Relaxed structures from a DFT study of an O vacancy near the interface of SiO2 on relaxed Si0.5Ge0.5(001)

They can include metastable forms and reference structures, such as a clean host or a free molecule. Learned potentials proposed many of the starting structures, and made any amorphous part.

A periodic cell (Ge94H8O143Si178), relaxed in HSE06:
423
Lattice="11.1006 11.1006 0 -11.1006 11.1006 0 0.0499 0.6202 30.3851" pbc="T T T"
H 2.72 19.453 0.017
O -0.606 5.509 0.126
O -0.708 16.733 0.199
O -0.164 0.378 0.338
O -0.163 11.472 0.342
O -5.732 9.195 0.439
O -7.553 10.98 0.444
O 3.543 10.999 0.428
Ge 1.694 7.33 0.497
O 5.351 9.204 0.46
Ge -4.452 12.273 0.533
Ge 6.653 12.27 0.537
Ge 1.695 18.456 0.551
Si 4.697 4.806 0.71
Si 4.702 15.9 0.72
Si 0.951 1.498 0.752
Si -4.479 6.314 0.753
Si -1.192 10.285 0.796
Si 9.921 10.29 0.824
Si 0.943 12.59 0.786
Si -4.495 17.432 0.781
Si -1.572 4.455 0.891
Si -1.608 15.594 0.926
Si -5.247 8.309 1.732
Si 5.84 8.32 1.752
Si 2.709 11.449 1.801
Si -8.398 11.456 1.798
Si 2.853 5.747 1.893
Ge 0.092 8.573 1.916
Ge -5.478 14.045 1.918
Ge 5.63 14.04 1.926
Si 2.861 16.848 1.908
Ge 0.093 19.69 1.963
Ge -0.125 3.04 2.1
Si -2.869 11.274 2.059
Si 8.232 11.274 2.07
Ge -0.138 14.162 2.098
Si -2.89 5.658 2.316
Si -2.921 16.773 2.361
Ge -6.864 7.198 3.249
Si 1.454 4.382 3.306
Ge 4.222 7.195 3.25
Si -4.112 9.745 3.308
Si 6.988 9.748 3.321
Si -9.564 9.928 3.301
Si 1.531 9.91 3.277
Ge -6.987 12.71 3.289
Ge 4.118 12.706 3.291
Si 1.452 15.485 3.313
Ge -1.369 7.189 3.356
Ge -1.377 18.295 3.382
Ge -1.497 1.586 3.468
Ge -1.505 12.693 3.461
Si 6.95 15.277 3.541
Si -4.175 15.273 3.559
Ge -5.568 11.191 4.638
Ge 5.532 11.193 4.645
Ge 0.045 0.139 4.708
Si 2.78 3.004 4.72
Ge -5.574 5.689 4.736
Ge 0.036 5.722 4.718
Ge 5.508 5.69 4.748
Si -8.246 8.553 4.706
Si 2.843 8.55 4.702
Ge 0.046 11.238 4.686
Si 2.782 14.102 4.718
Ge 0.037 16.824 4.729
Si -2.729 8.531 4.779
Si 8.366 8.536 4.799
Si -2.772 2.931 4.93
Si -2.78 14.029 4.934
Ge 1.437 1.57 6.11
Si 4.109 4.347 6.147
Ge -4.099 7.078 6.118
Ge 1.463 7.131 6.098
Si -6.937 9.894 6.119
Si -1.364 9.898 6.126
Si 4.157 9.892 6.115
Si 9.735 9.9 6.144
Ge 1.437 12.664 6.101
Si 4.12 15.448 6.136
Ge -4.107 18.178 6.126
Ge 1.469 18.234 6.103
Si -1.364 4.358 6.158
Ge -4.168 12.558 6.16
Ge 6.936 12.563 6.159
Si -1.367 15.455 6.163
Ge 0.039 2.978 7.523
Si -2.745 5.689 7.532
Si 2.769 5.703 7.527
Ge -5.515 8.528 7.492
Ge 0.037 8.529 7.515
Ge 5.576 8.53 7.495
Si -8.301 11.246 7.507
Si -2.742 11.21 7.532
Si 2.797 11.244 7.504
Si 8.355 11.217 7.54
Ge -5.557 14.057 7.508
Ge 0.041 14.072 7.52
Ge 5.547 14.059 7.505
Si -2.748 16.789 7.538
Si 2.78 16.8 7.524
Ge 0.04 19.629 7.524
Si -4.107 4.307 8.894
Si 1.433 4.333 8.915
Ge -1.394 7.11 8.911
Ge 4.156 7.113 8.887
Si -9.645 9.885 8.914
Si -4.103 9.862 8.903
Si 1.453 9.882 8.908
Si 6.99 9.866 8.905
Ge -1.383 12.647 8.899
Ge -6.96 12.655 8.921
Ge 4.143 12.654 8.915
Ge 9.715 12.655 8.903
Si -4.111 15.405 8.897
Si 1.441 15.426 8.912
Ge -1.394 18.209 8.918
Ge 4.165 18.211 8.886
Ge 0.008 5.668 10.297
Si -2.772 8.511 10.293
Si 2.804 8.508 10.296
Si 8.321 8.515 10.294
Ge -5.503 11.242 10.29
Ge 0.045 11.241 10.306
Ge 5.592 11.246 10.297
Si -8.309 14.082 10.3
Si -2.738 14.054 10.283
Si 2.798 14.073 10.302
Si 8.36 14.059 10.289
Ge -5.535 16.784 10.27
Ge 0.017 16.764 10.296
Ge 5.577 16.784 10.273
Si 2.812 19.608 10.294
Ge 0.042 22.349 10.307
Si -1.401 9.865 11.646
Si -1.409 20.975 11.644
Si -1.399 4.305 11.693
Ge -4.121 7.091 11.691
Ge 1.445 7.061 11.675
Si -6.912 9.868 11.662
Si 4.177 9.872 11.664
Ge -9.646 12.686 11.716
Ge -4.082 12.665 11.697
Ge 1.462 12.67 11.718
Ge 7.017 12.669 11.703
Si -6.95 15.441 11.672
Si -1.392 15.396 11.686
Si 4.163 15.436 11.669
Ge -4.137 18.194 11.685
Ge 1.456 18.161 11.675
Ge -0.019 8.466 13.006
Si -8.239 11.245 13.034
Si -2.772 16.759 13.034
Ge -0.023 19.572 12.987
Ge 0.027 2.998 13.131
Si 2.777 5.636 13.101
Si -2.762 5.664 13.06
Ge -5.551 8.494 13.096
Ge 5.53 8.496 13.096
Si -2.713 11.225 13.06
Si 2.857 11.233 13.059
Si 8.383 11.231 13.071
Ge -5.497 14.136 13.053
Ge 0.039 14.087 13.124
Ge 5.61 14.142 13.067
Si 2.798 16.736 13.096
Si 1.407 9.842 14.305
Si 1.407 20.964 14.266
Ge -1.362 6.993 14.448
Si -4.045 9.826 14.415
Si 7.037 9.827 14.413
Ge -6.83 12.662 14.423
Ge 4.272 12.667 14.432
Ge -1.38 18.095 14.412
Ge 4.055 7.092 14.493
Ge -1.379 12.646 14.483
Ge 9.711 12.665 14.497
Si -4.152 15.53 14.498
Si 6.956 15.535 14.522
Ge 4.091 18.18 14.495
Si 1.452 4.312 14.583
Si 1.469 15.409 14.564
Si 2.62 19.608 15.74
Si -2.687 8.461 15.792
Si 2.603 8.491 15.81
Ge -5.368 11.22 15.803
Ge 0.098 11.18 15.788
Ge 5.727 11.222 15.815
Si -2.772 14.114 15.79
Si 8.327 14.128 15.831
Si -2.712 19.545 15.771
Ge 0.102 22.291 15.768
Ge 5.518 5.82 15.945
Si -8.273 13.942 15.879
Si 2.842 13.959 15.891
Ge 0.065 5.728 16.025
Ge 0.062 16.829 15.961
Ge 5.551 16.93 15.991
Ge -7.334 10.239 16.857
Ge 3.757 10.254 16.875
Si -0.878 9.378 17.009
Si -9.069 11.925 16.966
Si 2.023 11.947 16.965
Si -0.904 20.491 16.951
Si -3.952 12.647 17.143
Si 0.829 18.84 17.112
Si 7.133 12.65 17.166
Si -6.878 15.328 17.209
Si 4.233 15.345 17.245
Si -4.108 7.325 17.294
Si 6.946 7.298 17.255
Si 0.839 7.706 17.251
Ge -1.27 15.233 17.301
Ge -1.277 4.141 17.37
H -0.299 3.055 17.838
H -0.29 14.158 17.79
O -2.731 12.027 18.081
O 8.366 12.033 18.091
O -3.477 17.261 18.188
O 3.284 5.035 18.336
O -3.359 6.264 18.26
O 6.384 8.437 18.309
O -4.705 8.469 18.323
H -7.149 9.851 18.318
H 3.948 9.897 18.343
O 3.275 16.167 18.341
Si -5.614 13.705 18.366
Si 5.476 13.701 18.415
O -1.302 9.847 18.532
O -1.303 20.945 18.487
O -9.252 11.816 18.627
O 1.807 11.858 18.623
O -6.742 12.588 18.786
O 4.309 12.619 18.82
O 1.041 18.737 18.766
O 1.047 7.578 18.913
Si -2.307 16.528 19.017
Si -2.275 5.443 19.124
Si -2.184 11.013 19.212
Si 8.914 10.994 19.198
O 0.847 16.252 19.45
O 0.894 5.085 19.538
Si -8.166 12.589 19.548
O -1.29 17.681 19.549
O 2.31 2.952 19.634
Si 2.396 4.528 19.59
Si 2.871 12.641 19.557
O 2.251 14.109 19.631
Si 2.345 15.688 19.578
O -1.224 6.498 19.782
Si -4.538 9.104 19.804
Si 6.554 9.085 19.784
O 7.591 10.313 19.836
O -4.99 14.242 19.757
O 6.133 14.164 19.82
Si 0.301 17.735 19.802
O -3.5 10.336 19.867
Si 0.386 6.557 20.021
O -5.982 9.632 20.34
O 5.111 9.621 20.321
O 9.847 11.741 20.307
O -1.238 11.783 20.293
O -2.995 15.834 20.315
O -3.049 4.737 20.363
Si -4.449 15.323 20.801
O -4.024 7.977 20.865
O 7.063 7.972 20.858
Si 6.626 15.271 20.864
O 5.491 16.417 20.925
O -5.528 16.526 20.867
O 2.995 4.998 21.006
O 3.854 7.429 21.02
O -7.902 12.066 21.035
O 2.905 16.171 21
O 3.093 12.117 21.051
O 3.937 18.538 21.116
O 0.595 18.084 21.344
Si 4.192 5.927 21.514
Si 4.299 8.898 21.528
Si -6.75 8.923 21.586
Si 4.143 17.007 21.57
Si 10.425 11.387 21.785
Si -0.717 11.627 21.822
O 3.003 9.715 22.004
O -10.173 11.419 22.023
O -1.129 20.963 22.029
O -8.065 9.711 22.063
O 0.861 11.321 22.056
Si -8.582 11.241 22.234
Si 2.468 11.231 22.234
O -4.328 14.573 22.205
O 6.805 14.537 22.276
Si 0.526 6.801 22.45
O -1.557 10.406 22.419
Si -4.251 7.944 22.47
Si 6.822 7.969 22.461
O -0.407 8.111 22.581
O 5.373 8.665 22.735
O -1.136 12.918 22.697
O -5.63 8.766 22.77
O 9.747 12.369 22.862
Si 0.397 17.849 22.925
O -4.36 6.431 23.006
O -4.196 17.563 23.013
O -0.277 5.574 23.15
O 4.195 5.841 23.126
O 7.929 8.806 23.238
O 4.086 16.893 23.178
O -3.019 8.548 23.273
Si -1.507 9.054 23.259
O -0.222 16.402 23.321
Si -1.601 20.174 23.341
O 1.875 6.963 23.37
O -0.69 18.879 23.494
O -8.062 11.741 23.678
O 3.021 11.721 23.672
Si -4.6 14.131 23.722
O 1.799 18.072 23.686
Si 6.487 14.129 23.797
O -5.926 13.241 23.871
O 5.123 13.287 23.907
O -1.263 3.478 24.202
Si 3.109 6.34 24.225
Si -1.781 13.086 24.175
Si 9.265 13.092 24.219
O -3.383 13.179 24.156
O 7.658 13.149 24.303
Si 3.105 17.415 24.357
Si -1.063 5.041 24.452
Si -4.055 5.898 24.507
Si -4.04 16.972 24.514
O -4.7 15.493 24.602
O -2.458 5.819 24.656
Si -7.077 12.498 24.718
Si 3.986 12.491 24.726
O 6.429 15.507 24.661
Si -1.045 16.04 24.672
O -1.458 21.036 24.66
O -1.105 9.262 24.791
O -1.204 14.451 24.771
O -2.463 16.801 24.768
O 2.711 5.074 25.137
O -1.419 11.863 25.149
O 3.792 7.434 25.207
O 2.734 16.148 25.261
O 3.849 18.519 25.269
O 6.374 6.937 25.53
O 9.785 12.335 25.548
O -7.954 13.624 25.455
O 3.086 13.577 25.496
O -4.676 6.959 25.566
O -0.253 5.243 25.831
Si -0.884 10.494 25.78
Si 10.15 10.801 25.875
O -6.44 11.524 25.855
O 4.648 11.524 25.852
O 0.707 10.603 26.03
O -0.203 16.469 25.973
O 0.652 21.731 26.029
Si 3.15 3.942 26.199
Si 5.045 7.575 26.238
Si -6.004 7.566 26.293
Si 3.145 14.978 26.274
O 5.161 9.123 26.698
O -5.906 9.116 26.751
O -6.529 15.325 26.91
O 4.577 15.234 26.97
Si -6.624 10.525 27.127
Si 4.475 10.531 27.13
O -1.62 10.146 27.181
O 9.459 10.25 27.233
O -8.212 10.32 27.349
O 2.124 3.896 27.421
Si -0.511 5.113 27.415
O 2.895 10.358 27.41
Si -9.681 10.942 27.419
Si 1.405 10.929 27.448
O 2.117 14.951 27.488
Si -0.489 16.238 27.537
O 4.829 6.721 27.596
O -9.754 12.529 27.631
O 4.877 17.77 27.621
O 1.253 12.506 27.68
O -2.01 5.602 27.799
O -0.319 3.575 27.937
O -1.991 16.747 27.874
O -0.341 14.68 28.006
O 0.56 6.09 28.148
Si 5.128 16.241 28.102
Si -5.988 16.299 28.076
Si 1.141 2.909 28.207
O -4.421 15.923 28.221
O 6.689 15.85 28.239
Si 1.109 13.988 28.264
O 0.601 17.148 28.318
O -6.07 11.121 28.546
O 5.065 11.106 28.545
Si -0.971 9.684 28.586
O 0.585 10.164 28.612
Si -0.95 20.827 28.596
O 0.598 21.334 28.616
O -0.918 8.1 28.818
O -0.859 19.235 28.758
Si -3.136 5.43 28.943
Si -3.154 16.573 28.974
Si 0.176 7.043 29.402
O 4.407 5.021 29.523
O 4.411 16.089 29.543
Si 0.166 18.189 29.475
O -3.671 6.813 29.643
H -3.676 13.422 29.686
H 7.434 13.416 29.692
O -3.686 17.955 29.672
O 1.5 2.874 29.776
O 9.312 10.329 29.829
O -1.807 10.36 29.785
O 1.508 13.961 29.82
O -2.52 4.468 30.111
O -2.556 15.601 30.145
Si -6.04 11.262 30.184
Si 5.062 11.265 30.184
H 2.774 8.951 30.364
